DFT results

LDA predicts that the (100) surface of Ga2S3 (gallium(III) sulfide) (Imm2) (9.1 Å thick film) has a calculated Eg (direct) of 1.874 eV. When bulk Ga2S3 (Cc) is measured, the band gap is 3.2 eV. HSE06 gives the (11-20) surface of InGa2SbAs2 (P3m1) (6.4 Å thick film) a calculated Eg (direct) of 1.155 eV. GGA-PBEsol gives a neutral Va_K center (next to 8 K) in cubic potassium antimonide (Fm-3m) (32-atom supercell, K-rich conditions) (remark: doubtful) a formation energy E_f of 0.63 eV. SevenNet-l3i5 (machine-learned potential) gives the (11-20) surface of GaAlPSb (R3m) (8.3 Å film) a surface energy γ of 0.48 J/m2. r²SCAN gives the (110) surface of vacancy-ordered double perovskite Cs2PtBr6 (Fm-3m) (11.3 Å film) a surface energy γ of 0.13 J/m2. HSE06 predicts that MgCdTe2 (P3m1) has a calculated bandgap energy of 2.12 eV. GGA-PBEsol gives a Hf_Zr center in ZrCuSiAs (P4/nmm) (25% Hf substitution) a lattice parameter along the a axis of 3.633 angstrom, a cell parameter along the c axis of 9.513 angstrom, an average of the 8 shortest interatomic distances from the doping site of 2.756 angstrom and a relative variation of the volume per atom of -0.381 %. rigid-ion Morse (force field) predicts that ZnZrO3 (R3c) has a lowest optical phonon frequency at Γ (imaginary shown as negative) of 120.3 cm^-1.